Q: What does DFT-HSE06 give for the Ca₆AgGa₅ (100) surface (No. 65) (7.7 Å film) (remark: doubtful: the cells may differ in a second way, such as a distortion that only some of them made, so their differences needn't come from the stated change)?
A: The work function is 3.4 eV.

Q: What does DFT-PBEsol give for the CeAl (110) surface (No. 63) (8.6 Å film)?
A: The mean distance to the nearest neighbour is 2.793 Å, the distance between the film's outermost nuclei is 7.094 Å and the shortest distance between two atoms is 2.592 Å.